Computed values

[PBEsol+DMFT] epsilon-iron monosilicide [P213, cubic], zinc atom occupying an iron lattice site, substitution level 1/16: largest paramagnetic-state d-shell local moment at long times = 0.447 μ_B, largest instantaneous d-electron local moment = 1.654 μ_B
[HSEsol] (010) ordered Hg0.4Zn0.6Te surface [Cm, monoclinic], thickness t = 6.6 Å: ionisation energy = 5.63 eV
[HSE06] V5Se4 [I4/m, tetragonal], copper atom occupying a vanadium lattice site (7-fold site), substitution level 1/15: N(E) within ~0.4 eV of E_F = 0.397 states/eV per atom
[HSE06] LaCu4In [F-43m], Y substituting for La, 12.5% Y: computed E_LUMO − E_HOMO = 0.089 eV
[HSE06] La2S3 (lanthanum(III) sulfide) [R-3c, rhombohedral]: compression modulus = 60 GPa
[HSE06] MnFe2Ga [Fm-3m], (110) surface, 6.0 Å film (remark: not the ground state; doubtful: it includes the strain energy of another functional's geometry): surface formation energy = 1.08 J/m^2
[PBEsol] ZnGaAsS [R3m], (11-20) surface, 9.8 Å film: surface formation energy = 0.57 J/m^2
[MS2] Rb3RhCl2F4 [C2/m] (remark: doubtful: it includes the strain energy of another functional's geometry): formation enthalpy = -2.09 eV atom⁻¹
[rSCAN] SnZnSSe [R3m, rhombohedral], 2D sheet, 2 ML (remark: doubtful): E_vac − E_CBM = 3.97 eV
[LDA] ZrSn2S6 [P-31m, trigonal], 2D sheet, 1L nanosheet: energy of cleavage = 0.26 J/m^2
[PBEsol] GeCr2VSe4S2 [P1]: mean bond length at the S site for 4-fold coordination = 2.440 Å
[PBEsol] CoNi2Cu [I4/mmm], (100) surface, 5.2 Å film: mean nearest-neighbour (NN) spacing = 2.428 Å, vertical distance between the film's topmost and bottommost nuclei = 3.546 Å, minimum distance between any two atoms = 2.397 Å
[PBEsol] Fe5Al4Si [P4/mmm, tetragonal], neutral silicon vacancy, 40-atom supercell (remark: doubtful): N(E) within ~0.4 eV of E_F = 1.079 states/eV per atom, spin polarization around the Fermi energy = -55.99 %, net spin magnetization integrated over the cell = 14.34 μ_B, largest local magnetic moment (spin contribution) = 0.854 μ_B
[r2SCAN] BaLaAsSe [R3m]: volume per atom = 33.2 Å³/atom
[r2SCAN] (010) Ti5In surface [Amm2, orthorhombic], thickness t = 4.4 Å: mean nearest-neighbour (NN) spacing = 2.656 Å, vertical distance between the film's topmost and bottommost nuclei = 3.276 Å, minimum distance between any two atoms = 2.410 Å
[PET-OMAD-S (machine-learned potential)] Mg4Pd6SnPb [C2/m]: volume per atom = 16.5 Å³/atom
[PBEsol] (11-20) Ba2CuZn surface [R3m, rhombohedral], thickness t = 4.5 Å: E_vac − E_F = 2.58 eV
[HSE06] La8Ge5As [I-4, tetragonal], neutral germanium vacancy (site 1 of 2), 28-atom host supercell, chemical potentials taken from the elemental phases (remark: doubtful: it includes the strain energy of another functional's geometry): ΔE_f = 2.91 eV
[r2SCAN+rVV10] orthorhombic ZnSiN2 [Pna21], Sn substituting for Si, 1 in 8: substitution energy = 4.18 eV
[LDA] (11-20) KBiSSe surface [R3m, rhombohedral], thickness t = 10.4 Å: ionisation energy = 4.71 eV
[PBEsol] Hf2FeIn [P4/mmm]: N(E) within ~0.4 eV of E_F = 0.900 states/eV per atom
[PBEsol] Hf6In5Sb [Cmmm], (010) surface, 6.6 Å film: surface formation energy = 1.43 J/m^2
[r2SCAN+rVV10] CoNiB [Fdd2]: N(E) within ~0.4 eV of E_F = 0.797 states/eV per atom
[BLYP+D3] (010) Cd3S2Se surface [Cc, monoclinic], thickness t = 10.9 Å (remark: doubtful: it includes the strain energy of another functional's geometry): surface formation energy = 0.59 J/m^2
[r2SCAN+D4] Sr4N2HBr [R-3m, rhombohedral], carbon atom occupying a nitrogen lattice site, substitution level 1/8 (remark: doubtful: it includes the strain energy of another functional's geometry): substitution energy = 3.86 eV
[r2SCAN+D3(BJ)] CdI2-type SiS2 [P-3m1], Li substituting for Si, 1 in 9: lattice parameter along the a axis = 3.290 Å, lattice parameter c = 5.611 Å, doped-site bond distance d_avg, averaged over the 6 nearest neighbours = 2.425 Å, per-atom volume change ΔV/V_0 = -2.758 %
[r2SCAN] MgTiPd [P4/nmm, tetragonal], neutral titanium vacancy, 54-atom host supercell, chemical potentials taken from the elemental phases (remark: doubtful): ΔE_f = 3.50 eV
[HISS] LaHfAu2Ga2 [Amm2, orthorhombic]: N(E) within ~0.4 eV of E_F = 0.509 states/eV per atom
[PBEsol] CsLaTe2 [R3m], (11-20) surface, 11.7 Å film: ionisation energy = 4.13 eV
[TASK] V3B2 [P4/mbm, tetragonal]: N(E) within ~0.4 eV of E_F = 0.341 states/eV per atom
[PBEsol] In7As3Sb4 [C2/m, monoclinic], silicon atom occupying an indium lattice site (next to 1 As and 5 Sb), substitution level 1/21: N(E) within ~0.4 eV of E_F = 0.486 states/eV per atom
[HSE06] (11-20) BaIrPdO6 surface [P312, trigonal], thickness t = 10.5 Å (remark: doubtful): ionisation energy = 6.15 eV